Computed values

formula & space group & system & functional & result \\
\hline
WRuCu & I4mm, No. 107 & biaxial ε∥ = -2%, (110) plane & PBEsol & near-Fermi-level density of states (DOS, window half-width ≈ 0.2 eV) 0.934 states/eV per atom; mean Fermi speed 2.271 10⁵ m/s; total energy per atom referenced to zero strain 21.02 meV per atom; direction-averaged in-plane stress σip (positive for tension) -12.71 GPa \\
VMo3Au2 & P1, No. 1 & - & PET-MAD-S 1.6 (machine-learned potential) & compression modulus 185 GPa \\